harmonic transition-state theory on optB88-vdW//rev-vdW-DF2 gives MoO(HCl)(NH2)Cl* → MoO(NH2)Cl* + HCl* on the Mo/N-terminated β-Mo2N(001) surface (remark: the same calculation in rev-vdW-DF2 missed its lab check on barriers) a log10 of the forward rate constant in s⁻¹ (200 °C) of 9.9, a log10 of the forward rate constant in s⁻¹ (300 °C) of 10.3, a log10 of the forward rate constant in s⁻¹ (400 °C) of 10.7 and a log10 of the backward rate constant in s⁻¹ (300 °C, per site at unit coverages) of 7.7.
harmonic transition-state theory on optB88-vdW//rev-vdW-DF2 gives the TaBr5* + Al* -> TaBr4* + AlBr* step on the Al-terminated Al3Ta(110) slab (remark: the same calculation in rev-vdW-DF2 missed its lab check on barriers; the saddle has no imaginary mode on a rigid slab; a lower path, on which other bonds change too, may exist; further bonds break past the saddle) a log10 of the forward rate constant in s⁻¹ (200 °C, per site at unit coverages) of 5.8, a log10 of the forward rate constant in s⁻¹ (300 °C, per site at unit coverages) of 7.0 and a log10 of the forward rate constant in s⁻¹ (400 °C, per site at unit coverages) of 7.7.
harmonic transition-state theory on r2SCAN+rVV10//rev-vdW-DF2 predicts that the reaction Si2H6* + Cl* → SiH3SiH2* + HCl* on Mo/Si-terminated tetragonal MoSi2(110) (remark: the same calculation in rev-vdW-DF2 missed its lab check on barriers; an adsorbate has partly split) has a log10 of the forward rate constant in s⁻¹ (200 °C, per site at unit coverages) of 0.5, a log10 of the forward rate constant in s⁻¹ (300 °C, per site at unit coverages) of 2.7, a log10 of the forward rate constant in s⁻¹ (400 °C, per site at unit coverages) of 4.2 and a log10 of the backward rate constant in s⁻¹ (300 °C, per site at unit coverages) of 9.4.
harmonic transition-state theory on RPBE//rev-vdW-DF2 gives the conversion of adsorbed CH3C(O)O and adsorbed oxygen into adsorbed CH2C(O)O and adsorbed OH on Ni(111) (remark: the barrier may be too low, as DFT didn't follow the whole path) a log10 of the forward rate constant in s⁻¹ (200 °C, per site at unit coverages) of -6.3, a log10 of the forward rate constant in s⁻¹ (300 °C, per site at unit coverages) of -3.1, a log10 of the forward rate constant in s⁻¹ (400 °C, per site at unit coverages) of -0.9 and a log10 of the backward rate constant in s⁻¹ (300 °C, per site at unit coverages) of 9.2.